Zr2TaFe6 (space group No. 164) was studied in DFT (PBEsol), where its net magnetic moment equals 0.94 μB/atom. Within r2SCAN+U, trititanium pentoxide (space group No. 36) is found to have a density of 3.91 g/cm³. In experiments on Ti3O5 (monoclinic, C2/m), the density is 4.24 g/cm³ (theoretical density). Within r2SCAN meta-GGA, Lu5B9O21 (space group No. 13) is found to have a volume of 9.1 Å³/atom. Within the learned potential PET-OMATPES, at its own relaxed structure and not DFT's, LaCrN2 (space group No. 123) is found to have a volume in a learned potential, at its own relaxed structure of 13.30 Å³ per atom, a formation energy in a learned potential, at its own relaxed structures of -1.125 eV per atom and an energy above rivals in a learned potential, at its own relaxed structures of 87 meV per atom. HfCO4 (space group No. 141) was studied in r2SCAN+rVV10, where its net magnetic moment equals 0.00 μB/atom. tin sesquiselenide (space group No. 166) was studied in rev-vdW-DF2, where its formation energy equals -0.39 eV/atom. Zn5B12Sb11 (space group No. 1) (no spin) was studied in r2SCAN+rVV10, where its theoretical band gap equals 0.00 eV. Within r2SCAN+rVV10, KNaHgSn (space group No. 11) is found to have a volume of 32.1 Å³/atom. TlInO2 (space group No. 122) was studied in r2SCAN meta-GGA, where its volume equals 18.9 Å³/atom. Within r2SCAN+rVV10, Cu3AgPO2 (space group No. 1) (remark: the magnetic order is undecided) is found to have a largest atomic moment of 0.72 μB, a magnetisation of 0.03 T, a size of the spin polarisation at Fermi level of 0.00 % and a lead of parallel spins over the best other order of 0.0 meV per magnetic atom. Within r2SCAN meta-GGA, La5Ni2 (space group C2/c) (temperature: 1060, phases: melt) is found to have a density of the melt at 1060 K, by ab initio dynamics of 6.27 g/cm³, a mean diffusion coefficient of the melt's atoms at 1060 K, by ab initio dynamics of 1.8 10⁻⁵ cm²/s and a density of states at the Fermi level of the melt at 1060 K, by ab initio dynamics of 1.15 per eV and atom. Within r2SCAN+rVV10, Mg4HgO5 (space group I4/m) is found to have a formation energy of -2.38 eV/atom. Within DFT (PBEsol), V4PdGa3 (space group No. 115) is found to have a net magnetic moment of 0.00 μB/atom. Within r2SCAN+DMFT at 600 K with a fixed double counting, paramagnetic, Ti7MnAl24 (space group No. 123) (double counting: fixed, bands: r2scan, kelvin: 600) is found to have a paramagnet's gap by DMFT of 0.0 eV and a largest instantaneous local moment along one axis by DMFT of 2.27 μB. Mg4Hf2TaV2N9 (space group No. 12) (double counting: fixed, bands: pbesol, kelvin: 600) was studied in PBEsol+DMFT at 600 K with a fixed double counting, paramagnetic, where its paramagnet's gap by DMFT equals 0.0 eV, its mass enhancement by DMFT equals 2.46, its electronic heat capacity coefficient γ by DMFT, per formula unit equals 33.2 mJ/(mol K²), its paramagnet's largest lasting local moment along one axis by DMFT equals 1.13 μB and its largest instantaneous local moment along one axis by DMFT equals 1.98 μB. Within r2SCAN meta-GGA, NaLiCuOF2 (space group P1) is found to have a volume of 10.2 Å³/atom.